Simulation summary

## Y3In4 [Immm]
DFT-r2SCAN results
mean Bader atomic volume of yttrium: 19.6 Å3
mean Bader atomic volume of indium: 31.7 Å3

## ordered CaIn₀.₅Al₀.₅ [Fm3̄m]
DFT-r2SCAN results
5s orbital population per In atom (occupied states): 1.6
mean energy of the filled indium 5s states measured from the Fermi level: -5.37 eV
5p orbital population per In atom (occupied states): 2.8
mean energy of the filled indium 5p states measured from the Fermi level: -1.62 eV
3p orbital population per Al atom (occupied states): 2.7
mean energy of the filled aluminum 3p states measured from the Fermi level: -1.50 eV

## SrCo₂Si (strontium cobalt silicide) [P6₃/mmc]
DFT-r2SCAN results
reflectivity (450 nm): 50 %
reflectivity (550 nm): 47 %
reflectivity (633 nm): 47 %
reflectivity (650 nm): 51 %

## Co₃V₂O₈ (cobalt vanadium oxide) [Cmc2₁]
r2SCAN+U results
3d orbital population per Co atom (occupied states): 7.1
cobalt 3d band centre (filled states only, valence band top at zero): -2.72 eV
3d orbital population per V atom (occupied states): 2.9
vanadium 3d band centre (filled states only, valence band top at zero): -4.00 eV
2p orbital population per O atom (occupied states): 4.9
oxygen 2p band centre (filled states only, valence band top at zero): -3.39 eV

## intermetallic HfNiRhGa [F4̄3m]
DFT-r2SCAN results
V/N: 14.7 Å³ per atom

## intermetallic Y₂MgRu [P4/mmm]
DFT-r2SCAN results
L*: 79
colour parameter a*: -3
b* coordinate in CIELAB colour space: 4
C* (CIELAB color): 5

## HfRu6Ga5 [Cmmm]
DFT-r2SCAN results
5d orbital population per Hf atom (occupied states): 2.8
mean energy of the filled hafnium 5d states measured from the Fermi level: -2.89 eV
4d orbital population per Ru atom (occupied states): 7.4
mean energy of the filled ruthenium 4d states measured from the Fermi level: -2.10 eV
4s orbital population per Ga atom (occupied states): 1.0
mean energy of the filled gallium 4s states measured from the Fermi level: -7.34 eV

## GdYFe₂O₆ (gadolinium yttrium iron oxide) [Pmc2₁]
r2SCAN+U results
V/N: 11.4 Å³ per atom

## intermetallic Ca₃Cu₄Zn₂ [C2/m]
DFT-r2SCAN results
average Ca Bader charge: 1.34 e
average Cu Bader charge: -0.77 e
average Zn Bader charge: -0.47 e

## intermetallic Sr₂MgCu₃Sn₄ [P4̄m2]
DFT-r2SCAN results
elastic constant C11: 92.3 GPa
elastic constant C12: 32.2 GPa
elastic constant C13: 47.7 GPa
elastic constant C33: 92.1 GPa
elastic constant C44: 32.9 GPa
elastic constant C66: 32.5 GPa

## intermetallic La₃Sc₂ [R3̄m]
DFT-r2SCAN results
average La Bader charge: -0.03 e
average Sc Bader charge: 0.04 e

## intermetallic Sr₂Ga₃ [Fdd2]
DFT-r2SCAN results
ħω_p (intraband, unscreened): 2.82 eV
minimum unscreened plasma energy over polarizations: 2.33 eV
energy of the lowest-lying plasmon: 11.60 eV
plasmonic FOM (−Re ε/Im ε) at 633 nm: 0.29
αs (opaque sample): 41 %
daylight transmittance of a 10 nm film: 25 %